| crystal | space group | method | length of lattice vector a [Å] | lattice constant c [Å] | calculated density [g/cm3] | average nearest-neighbor distance [Å] | minimum first-shell distance around Ge [Å] | maximum first-shell bond length around germanium [Å] |
|---|---|---|---|---|---|---|---|---|
| HgGeS | P3m1 | r2SCAN+rVV10 | 3.437 | 7.330 | 6.758 | 2.747 | 2.402 | 2.402 |